Calculated properties

[r2SCAN+SOC] TaW2Mo (Fm-3m), (110) surface, 4.5 Å film: surface energy σ = 3.16 J m⁻²
[PBEsol] (100)-oriented triclinic Sn2HgBi2 surface (#2), 13.2 Å thick film: electronic density of states near the Fermi level (within about 0.2 eV) = 0.487 states/eV per atom
[SG4] (11-20)-oriented trigonal Mg2HgZnTe4 surface (#156), 6.7 Å thick film (remark: doubtful: it includes the strain energy of another functional's geometry): surface energy σ = 0.24 J m⁻²
[HSE06] LaRu2AlO6 (Pmn21), (110) surface, 8.9 Å film: CBM depth below vacuum = 3.70 eV
[r2SCAN] (010)-oriented monoclinic Y6AuSe5 surface (#12), 12.1 Å thick film (remark: doubtful: it includes the strain energy of another functional's geometry): surface energy σ = 0.94 J m⁻²
[HSE12s] AlB2-type TiB2 (P6/mmm), Bi substituting for Ti, 1 in 8: electronic density of states near the Fermi level (within about 0.4 eV) = 0.175 states/eV per atom
[r2SCAN] zinc silicate phase II, substitutional indium on the zinc site (In_{Zn}), on 1 of 12 sublattice sites: cell parameter a = 7.084 Å, c = 6.464 Å, doped-site bond distance d_avg, averaged over the 4 nearest neighbours = 2.131 Å, relative change in volume per atom = 2.389 %
[PBEsol] hexagonal Ni7Ge4 (#187), neutral germanium monovacancy (V_{Ge}) (10-fold site), 33 atoms per supercell: electronic density of states near the Fermi level (within about 0.4 eV) = 0.642 states/eV per atom
[mBEEF] (010)-oriented orthorhombic HfSn2GeO8 surface (#71), 10.0 Å thick film: ionization potential (IP) = 7.34 eV
[WC] (100)-oriented orthorhombic ordered PbSe0.5Te0.5 surface (#31), 9.1 Å thick film: CBM depth below vacuum = 3.79 eV
[HSE03] (10-10)-oriented trigonal Fe7Co2 surface (#164), 6.9 Å thick film: electronic density of states near the Fermi level (within about 0.2 eV) = 0.248 states/eV per atom, spin polarisation of the electronic states near the Fermi level = -13.46 %, largest local spin magnetic moment μ_spin = 3.260 μ_B
[PET-OMat-S (machine-learned potential)] Mo2CSi (P-6m2), Nb substituting for Mo, 1 in 18: energy of substitution = -0.21 eV